Calculated properties

Formula, Space group, Functional, Transverse speed of sound in a polycrystal [km/s], Elastic Debye temperature [K]
Sc6RuIr4, No. 71, MACE-MPA-0 (machine-learned potential), 2.513, 319.0
In2AlGa2As4Bi, No. 20, PET-OMat-S (machine-learned potential), 2.265, 247.1